Simulation summary

Compound; Space group; Case; Method; Remark; Result
amorphous InGaZnO4 with 6.9×10¹⁴ OH/cm²; -; reaction O-H* + SiMe3(NMe2) → O-SiMe3* + HNMe2 (SiMe3(NMe2) = (dimethylamino)trimethylsilane), 1.16 nm² surface unit cell, gas-phase pressure of 10 Pa; transition-state theory on HSE06-D3(BJ)//r2SCAN+rVV10; "not checked against measurements; one patch of a glass that a learned potential made; the slab has a lower form"; "Arrhenius activation energy of desorption of the gaseous product (250 °C) 0.48 eV; log10 of the rate constant of desorption of the gaseous product in s⁻¹ (250 °C) 11.2"
NiSi; Pnma, orthorhombic; substitutional copper impurity at the nickel site; RPBE; not checked against measurements; "formation energy relative to that of Cu's most stable site (extreme Ni-rich limit, where a native defect costs no energy) 1.46 eV; formation energy relative to that of Cu's most stable site (extreme Si-rich limit, where a native defect costs no energy) 0.00 eV; formation energy relative to that of Cu's most stable site (chemical potentials midway between their two extremes) 0.00 eV"
sapphire (Al2O3); -; hydrogen interstitial, M_tot = 0 μ_B at q = +1, M_tot = 1 μ_B at q = 0; HISS; "one charge is never the lowest (negative U); one vibration describes it poorly; such values missed their lab check"; "Huang Rhys factor (charge +1, from the geometry of charge 0) 28; effective phonon energy (charge +1, along the +1/0 configuration coordinate) 175 meV; effective phonon energy (charge 0, along the +1/0 configuration coordinate) 75 meV"
Al-doped monoclinic ZrO2 (P21/c) with 6.25% of cation sites doped, charge-compensating O vacancies on 1.56% of O sites and uncompensated O vacancies on a further 3.12%; -; zero external stress, random alloy modelled by one Zr30Al2O61 SQS; DFT-LDA; not checked against measurements; energy relative to the polar Pca21 phase 2.0 meV per formula unit
aqueous-phase Si–Cl scission of SiH3-Cl by the OH⁻ ion; -; 3 extra explicit H2O, [etchant] = 1 M, direct route, no adduct; ωB97M-V/SMD//B3LYP-D4; "this method missed its lab check; no saddle was found, so a constrained structure stands in for it; in ωB97M-V/SMD it lies below a neighboring minimum, so is no barrier from that side"; Gibbs energy of the transition state relative to the separated reactants (Si-O forms, Si-Cl breaks and H transfer, 25 °C) 30.3 kJ/mol
formation of the HfF⁺/H⁻ ion pair in electron collisions with free HfHF molecules; -; -; PBE0-D3(BJ)//ωB97X-D3(BJ); not checked against measurements; thermochemical threshold energy at 0 K 9.19 eV
elementary step SiH2F2* + * → SiH2F* + F* on Rh(111); -; -; r2SCAN+rVV10//rev-vdW-DF2; "the same calculation in rev-vdW-DF2 missed its lab check; it probably has a faster way to split; only an estimate, as no saddle converged; the slab's lower magnetic state isn't used; a reactant or product has no intact minimum"; energy of the transition state relative to the gas-phase reactant -0.32 eV
SiFI3 adsorbed on the Si-terminated C54 TiSi2(111) surface; -; -; r2SCAN+rVV10//rev-vdW-DF2; the same calculation in rev-vdW-DF2 missed its lab check; "adsorption energy (negative if bound) -0.63 eV; formation energy (against HF(g), SiH4(g), HI(g) and H2(g)) -3.95 eV"
α-cristobalite SiO2(101) surface with 4.9 single silanol groups per nm²; -; "C atom (in a molecule with no bond to the surface; bonded to 3 H and N; one of 2 alike) of intact adsorbed SiMe3(NMe2), surface coverage 0.61 nm⁻²"; r2SCAN ΔSCF on r2SCAN+rVV10 geometries; its lab check passed, but had no case like this; core-level C 1s binding energy (from the vacuum level of the adsorbate-free surface, calibrated to one measured line) 291.21 eV
Mo (110), bare; -; "reaction MoOCl4 → MoCl4* + O* at a full inhibitor layer of 3-hexyne (bound by hexyne → C6H9* + ½ H2; 3.3 per nm²), in-plane cell area 1.54 nm²"; optB88-vdW//r2SCAN+rVV10; not checked against measurements; reaction energy (from the separated reactants to the adsorbed products) -1.89 eV
clean Si(111)-2×2 with adatoms; -; band of the bend of SiH bonded to four Si (2 modes per cell) at the reacting site after the step SiH4(g) → SiH3* + H* (at an adatom and the nearest rest atom (bare Si and bare Si)), 1.5 nm² per periodic cell; r2SCAN+rVV10; the product may have lower forms; "harmonic wavenumber of the band's lowest mode 572 cm-1; harmonic wavenumber of the band's highest mode 577 cm-1"
strontium-doped HfO2 in the polar Pca2_1 phase, Sr on 3.12% of cation sites with compensating V_O on 1.56% of O sites; -; in-plane cell vectors of the polar phase's (001) plane scaled by -3% biaxial strain, own orientation of lowest energy, one special quasi-random Hf31SrO63 cell; r2SCAN+rVV10; -; "mean Bader charge of Sr 1.58 e; mean Bader charge of Hf 2.72 e; mean Bader charge of O -1.36 e"
Cl at the asymmetric 52.2° grain boundary (3 -4 0)/(2 -11 10) (Σ75) in CsCl-type RuAl; -; lowest arrangement found, 3.0 solute atoms per nm²; PBEsol + Landauer transport; "the same calculation in r2SCAN missed its lab check on pure metals' clean boundaries; the solute changed the boundary's structure; a lower structure may exist"; "specific resistance added to the clean boundary's 0.57 fΩ m²; specific resistance 1.85 fΩ m²; mean electron reflection probability (incident from the (3 -4 0) grain) 71.5 %; mean electron reflection probability (incident from the (2 -11 10) grain) 71.6 %; Landauer conductance per area 0.3878 ×10¹⁵ S/m²"
Cl occupying the oxygen site in amorphous 5:1:6 In-Ga-Zn oxide; -; O site, d(O–Zn) = 1.91, 1.93, 1.94, 1.98 Å in the pristine structure; HSE06 (relaxed in HSE06); "a learned potential made the glass; not checked against measurements; one site in one model"; "reaction energy of filling the O vacancy (negative if favourable) (from ½Cl2, charge 0 when empty and +1 when filled, Fermi level at the conduction band minimum) -1.57 eV; reaction energy of filling the O vacancy (negative if favourable) (from ½Cl2, charge +2 when empty and +1 when filled, Fermi level at the conduction band minimum) -1.82 eV"
TaC; Fm-3m; randomly placed N atoms on C sites, 2.9 per 100 lattice sites, or 6% of the C sites, atoms at rest, averaged over directions; r2SCAN + Kubo-Greenwood on PBEsol geometries; "not checked against measurements; the extrapolation to zero broadening is over 20% unsure"; "residual resistivity 8.0 μΩ cm; residual resistivity per defect concentration 2.8 μΩ cm per % of sites"
amorphous In-Ga-Zn oxide (In:Ga:Zn = 5:1:3); -; O atom (bonded to 2 In and 2 Zn at 1.98 to 2.17 Å), defect-free, quenched sample 2; LAK on r2SCAN geometries; "such values missed their lab check; a learned potential made the glass"; quadrupole coupling C_Q of ¹⁷O -0.76 MHz
aqueous cleavage of the Si-N bond of Si(OH)3-NHSiH3 (a cluster model of silicon nitride) by acetic acid; -; associative attack at 1 molar etchant, with 3 more water molecules included explicitly; r2SCAN-D4/SMD//B3LYP-D4; this method missed its lab check; "Gibbs energy of the reactant complex relative to the separated reactants (25 °C) 12.2 kJ/mol; Gibbs energy of the first transition state relative to the separated reactants (Si-O forms, 25 °C) 42.2 kJ/mol; Gibbs energy of the intermediate relative to the separated reactants (adduct, 25 °C) 14.8 kJ/mol; Gibbs energy of the second transition state relative to the separated reactants (Si-N breaks, 25 °C) 32.3 kJ/mol; Gibbs energy of the product complex relative to the separated reactants (25 °C) -4.9 kJ/mol"
formation of the SO⁺/H⁻ ion pair in electron collisions with free S(O)H molecules; -; -; PBE0-D3(BJ)//ωB97X-D3(BJ); not checked against measurements; thermochemical threshold energy at 0 K 12.38 eV
monoclinic HfO2; P21/c; Si on Hf's site next to interstitial O, charge 0, on the O site with 4 Hf at 2.14 to 2.25 Å, atom: Si with 5 O at 1.68 to 1.83 Å, part of the defect; HSE06 ΔSCF on r2SCAN geometries; "such values missed their lab check; the frozen core may make Si's shifts 10 to 20% too large"; core-level Si 2p binding-energy shift (relative to Si on Hf's site at charge 0) 0.06 eV
aqueous cleavage of the Si-Si bond of SiF-Si across the dimer of a nine-atom cage cut from Si(100) and capped with H (a cluster model of silicon) by F⁻; -; associative attack at 1 molar etchant, with 3 more water molecules included explicitly; r2SCAN-D4/SMD//B3LYP-D4; "this method missed its lab check; in ωB97M-V/SMD it lies below a neighboring minimum, so is no barrier from that side"; Gibbs energy of the first transition state relative to the separated reactants (Si-F forms, 25 °C) 24.7 kJ/mol
Nb2OsB2; P4/mnc; -; r2SCAN meta-GGA; -; "lattice constant a 5.899 Å; lattice constant c 6.864 Å"
IrAl; Pm-3m; free-standing 0.57 nm diameter [110] nanowire, 8 atoms per repeat, as Al4Ir4; RPBE on rescaled r2SCAN geometries; not checked against measurements; "excess energy over the bulk crystal (0 K) 1.455 eV/atom; excess energy per nominal surface area (0 K) 2.41 J/m²"
N-doped tetragonal (P42/nmc) Hf0.5Zr0.5O2 with N on 3.12% of anion sites and charge-compensating O vacancies on 1.56% of O sites; -; in-plane cell vectors of the polar phase's (001) plane scaled by 0% biaxial strain, own orientation of lowest energy, one special quasi-random Hf16Zr16O61N2 cell; DFT (PBEsol); "the same calculation in r2SCAN+rVV10 missed its lab check; the tetragonal cell is distorted, and is tetragonal only on average; linear only in small fields"; "mean static permittivity (at fixed strain) 48.9; static permittivity normal to the film (at fixed strain, with its fourfold axis in the film's plane) 77.6; lowest principal static permittivity (at fixed strain) 20.9; middle principal static permittivity (at fixed strain) 48.2; highest principal static permittivity (at fixed strain) 77.7"
pseudomorphic Os on Al(100); -; -; rev-vdW-DF2; the same calculation in r2SCAN+rVV10 missed its lab check on wetting; "energy per atom to add monolayer 1 from the unstrained bulk metal (negative if it wets) 1.34 eV; energy per atom to add monolayer 2 from the unstrained bulk metal -0.03 eV; energy per atom to add monolayer 3 from the unstrained bulk metal 0.48 eV; change in surface energy from the first monolayer, against the bulk metal 2.62 J/m²; binding energy per atom of the first monolayer against free atoms (positive if bound) 7.38 eV; energy per atom to bury the first monolayer under the substrate's top layer -1.81 eV"